First-principles data

[r²SCAN+rVV10] Li2HgSnTe4 [I-42m], (001) surface: specific surface energy = 0.38 J/m^2
[r²SCAN+rVV10] Ho₂BaTe₄ [Pnma], (201) surface plane (remark: may be polar): specific surface energy = 0.73 J/m^2
[DFT-r2SCAN] Ti₃Sc₂Si₄ [Pnma], (010) surface plane: specific surface energy = 1.73 J/m^2
[r²SCAN+rVV10] cesium tungstate [Pnma], (111) surface plane: specific surface energy = 0.34 J/m^2